formula	symmetry	theory	formation energy from the elements [eV per atom]
BaMgBiCl	P4/nmm	MACE-MPA-0 (machine-learned potential)	-1.16